Calculated properties

At the HSE06 level, rhombohedral ordered Si$_{1.5}$Ge$_{1.5}$N$_{4}$ [R$\bar{3}$m, No. 166] (remark: without LO-TO splitting) shows a maximum zone-center phonon frequency (no LO-TO splitting) of 949 cm-1.